DFT results

r²SCAN predicts that Si(111)/NiSi(101) heterointerface with Al atoms occupying Si sites (1.95×10¹⁴ per cm²) (remark: an idealized interface; this method failed its lab check) has an impurity energy at the interface relative to the Si interior of -1.53 eV, an interface segregation energy with respect to a bulk-like site in NiSi of -0.31 eV, a partitioning energy (bulk NiSi minus bulk Si) of -1.22 eV and an electron Schottky barrier height shift, doped minus undoped of 0.02 eV. r²SCAN+rVV10 predicts that Pt(111) on AlF3(11−20) (rhombohedral trifluoride structure) (remark: this method failed a lab check: a work of adhesion's change between two substrates) has a W_sep of 0.28 J/m2, a min(W_sep, 2γ_metal) of 0.28 J/m2 and a Young's contact angle of 150 deg. HSE predicts that Pt2Si(001) contact to Si(001) with carbon substituted for silicon at the interface (1.69×10¹⁴ per cm²) (remark: another sort of site lies lower; a lone dopant may differ; an idealized interface; the same calculation in r2SCAN failed its lab check) has an n-type Schottky barrier height of 0.38 eV and a hole barrier height of 0.77 eV. r²SCAN+rVV10 gives AlB2-type YSi2(10-11)/SnO2(100) a d_min (film–substrate) of 1.65 Å and a dipole potential step across the interface of -1.91 eV. r²SCAN+rVV10 gives Nb3B2(100)/GaSb(110) a d_min (film–substrate) of 2.10 Å and a dipole potential step across the interface of -0.31 eV. r²SCAN+rVV10 with HSE06 band edges gives Pm-3m AuZn(100) on Fm-3m MgO(100) (remark: this method failed a lab check: a barrier's change between two metals on one substrate) an n-type SBH of 2.86 eV and a p-type SBH of 3.84 eV. r²SCAN+rVV10 predicts that I4/mmm WSi2(101) on Pm-3m Ni3Si(111) has a W_sep of 3.92 J/m2, a d_min (film–substrate) of 2.14 Å and a work function difference (WSi2 minus Ni3Si) of 0.01 eV. r²SCAN+rVV10 predicts that Sb2S3(100)/BaO(100) has a W_sep of 0.36 J/m2, a d_min (film–substrate) of 3.26 Å and a dipole potential step across the interface of 0.90 eV. r²SCAN+rVV10 gives HfGe2(010)/Ba3In2O6(001) (remark: this method failed a lab check: work of separation) a W_sep of 1.83 J/m2. r²SCAN with HSE06's opening gives amorphous SiO2/largely crystalline HfO2 with an oxide layer of 3.6×10¹⁴ cations/cm², of which 50% are Po and 50% are Y (remark: a learned potential made the glass; this method failed its lab check) a computed slab Eg of 4.130 eV. r²SCAN+rVV10 gives Pm-3m HoHg(110) on C2/m SrBi2O4(100) (remark: this method failed a lab check: work of separation) a W_sep of 1.76 J/m2. r²SCAN gives Zn/6H-SiC(000-1) an interfacial energy γ of 1.62 J/m2. r²SCAN+rVV10 gives TiSi2(111) (Fddd)/CdTe(110) a d_min (film–substrate) of 2.56 Å and a dipole potential step across the interface of 0.20 eV. r²SCAN+rVV10 gives SnO2(100)/BaMgF4(010) a W_sep of 0.48 J/m2, a d_min (film–substrate) of 2.12 Å and a dipole potential step across the interface of 0.91 eV. r²SCAN+rVV10 predicts that Ta(110) on TiSi2(111) (C49 structure) has an interfacial distance of 1.53 Å. r²SCAN+rVV10 predicts that Al(001) on ZnAl2O4(001) (spinel structure) (remark: this method failed its lab check) has a W_sep of 1.10 J/m2, a min(W_sep, 2γ_metal) of 1.10 J/m2 and a Young's contact angle of 95 deg.